Mo4ReS9Te (Cm) | rVV10 | smallest first-neighbour distance of rhenium: 2.407 angstrom | longest Re bond length in the first coordination shell: 2.429 angstrom